According to GW (G0W0 from PBE), hexagonal Li<sub>3</sub>P (+0.5% biaxial strain in the (11-20) plane) has a computed band gap of 1.5 eV.
According to optB88-vdW, Al<sub>3</sub>FeLa<sub>2</sub> (R-3m) (remark: doubtful: it includes the strain energy of another functional's geometry) has an E<sub>form</sub> of -0.3 eV atom⁻¹.
At the DFT-PBE level, N<sub>4</sub>Nb<sub>3</sub>Ta (P3m1) shows an a of 3.178 Å, a length of lattice vector c of 12.07 Å, a theoretical density of 8.111 g/cm3 and an average nearest-neighbour interatomic distance of 1.982 Å.
According to DFT-PBEsol, TaCoNiSi2 (I-4m2) has an E<sub>form</sub> of -0.6 eV atom⁻¹.
At the LAK level, C<sub>4</sub>Ti<sub>5</sub>V (P-3m1) (remark: doubtful: it includes the strain energy of another functional's geometry) shows an E<sub>form</sub> of -0.7 eV atom⁻¹.
At the DFT-PBEsol level, O<sub>2</sub>Sn (Pccn) shows a directionally averaged hole effective mass (harmonic mean) of 0.960 m₀.
According to DFT-r2SCAN, TaSnSe4 (P2/m) (+4.5% uniaxial strain along [001]) (remark: doubtful: it includes the strain energy of another functional's geometry) has an E(ε) − E(0) of 16.14 meV/atom.
At the optB88-vdW level, NbW (Cmmm) (+1.5% uniaxial strain along [010]) shows a lowest zone-center optical phonon frequency (negative if imaginary) of 166.8 cm-1.
According to GFN1-xTB (tight binding), a 2D sheet of Se<sub>2</sub>W (+3% biaxial strain in its plane) has an E(ε) − E(0) of 20.53 meV/atom and a mean in-plane stress (σ<sub>xx</sub> + σ<sub>yy</sub>)/2 (negative in compression) of 3.309 N/m.
According to GFN1-xTB (tight binding), SnSi5Ge6 (C2) (+3% uniaxial strain along [010]) has a computed E<sub>g</sub> (direct) of 0.417 eV.
At the DFT-PBEsol level, ilmenite CdO<sub>3</sub>Sn (+2.4% uniaxial strain along [0001], other dimensions held) shows an average nearest-neighbour interatomic distance of 2.106 Å, a min. O–1NN distance of 2.071 Å and a longest center-to-vertex distance in the O coordination polyhedron of 2.247 Å.
At the PW91 level, As<sub>2</sub>Cu<sub>4</sub>K (R-3m) (-1.5% biaxial strain in the (0001) plane) shows an average DOS within approximately ±0.2 eV of the Fermi level of 0.281 states/eV per atom, an E(ε) − E(0) of 4.974 meV/atom and an avg. in-plane stress (+ = tension) of -2.960 GPa.
At the GFN1-xTB (tight binding) level, GeSi<sub>4</sub> (R3m) (+2% biaxial strain in the (10-10) plane, other dimensions held) shows a directionally averaged hole effective mass (harmonic mean) of 0.275 m₀, an E(ε) − E(0) of 10.21 meV/atom and an avg. in-plane stress (+ = tension) of 3.413 GPa.
At the rev-vdW-DF2 level, Br<sub>2</sub>MoO<sub>2</sub> (Cc) (+1.5% shear strain between [001] and [010]) shows a directionally averaged hole effective mass (harmonic mean) of 1.384 m₀, an E(ε) − E(0) of 0.369 meV/atom and a σ<sub>shear</sub> of 0.348 GPa.
According to DFT-PBEsol, CHfInZr (P-6m2) has an average volume per atom of 18 Å^3/atom.
At the DFT-PBEsol level, L12 GaPt<sub>3</sub> shows a theoretical density of 18.44 g/cm3, an average nearest-neighbour interatomic distance of 2.752 Å, an a of 3.893 Å and a Ga-site bond length averaged over the 12 nearest neighbours of 2.752 Å. When it is measured, a = 3.892 Å (γ', AuCu3 type).
According to DFT-r2SCAN, tetragonal O<sub>3</sub>PbV (+2.25% biaxial strain in the (001) plane) (remark: doubtful) has a directionally averaged hole effective mass (harmonic mean) of 7.808 m₀.
According to DFT-PBEsol, a 2D sheet of GeBiSbTe₄ has an E<sub>form</sub> of -0.1 eV atom⁻¹.
At the DFT-PBE level, Ir<sub>2</sub>Mn<sub>2</sub>SiSn (Pmn2<sub>1</sub>) (+2% biaxial strain in the (001) plane) shows an average volume per atom of 16 Å^3/atom.
At the rSCAN level, AlB2-type B<sub>2</sub>Y (P6/mmm) (-1.5% uniaxial strain along [1-100]) shows an average DOS within approximately ±0.2 eV of the Fermi level of 0.289 states/eV per atom, an average Fermi velocity of 6.562 10⁵ m/s, an E(ε) − E(0) of 3.209 meV/atom and a σ (uniaxial, tension positive) of -5.614 GPa.
At the DFT-PBEsol level, AlCu<sub>3</sub> (Pmm2) shows an average volume per atom of 12 Å^3/atom.
At the GW (G0W0 from PBEsol) level, GeO<sub>4</sub>Si (P2<sub>1</sub>/c) shows a computed E<sub>g</sub> (direct) of 5.513 eV.
At the DFT-PBEsol level, BiLi<sub>2</sub>NbO<sub>6</sub> (Amm2) (-1.5% uniaxial strain along [010]) shows an E(ε) − E(0) of 0.876 meV/atom and a σ (uniaxial, tension positive) of -1.230 GPa.
According to DFT-PBEsol, Cs<sub>2</sub>HfS<sub>3</sub> (P2<sub>1</sub>/m) (-0.75% uniaxial strain along [001]) (remark: doubtful) has a directionally averaged hole effective mass (harmonic mean) of 0.805 m₀.